First-principles data

Formula	Symmetry	Case	Theory	Result
wurtzite ZnO	P63mc	Ru on Zn's site, charge 0, spin 2, about Cs symmetry, nucleus: Zn with 4 O at 1.96 to 1.98 Å, 3.13 Å from the atom with the most spin, mean of 2 alike	DD-PBE0 on HSE06 geometries	⁶⁷Zn quadrupolar coupling constant C_Q 6.39 MHz; net spin within the atom's Voronoi cell 0.005 electrons
corundum (aluminium oxide)	-	H-Zn pair (Hᵢ–Zn_Al), charge +2, spin 1, about C1 symmetry, nucleus: Zn with 3 O at 1.86 to 1.89 Å, part of the defect, 3.12 Å from the atom with the most spin	DD-PBE0 on HSE06 geometries	⁶⁷Zn quadrupolar coupling constant C_Q 46.4 MHz; net spin within the atom's Voronoi cell -0.001 electrons
beta-gallia	-	Zn-Ti pair (Zn_Ga–Ti_Ga), charge +1, spin 1/2, on the Ga site with 4 O at a mean 1.84 Å and the Ga site with 6 O at a mean 2.00 Å, about C1 symmetry, nucleus: Zn with 4 O at 1.90 to 1.99 Å, part of the defect, 1.99 Å from the atom with the most spin	HSE06	⁶⁷Zn quadrupolar coupling constant C_Q 21.3 MHz; asymmetry parameter η 0.76; net spin within the atom's Voronoi cell 0.003 electrons; atomic s spin population ρ_s (PAW sphere) -0.003 electrons; p-orbital spin population in the atom's PAW sphere -0.005 electrons; d-orbital spin population in the atom's PAW sphere 0.010 electrons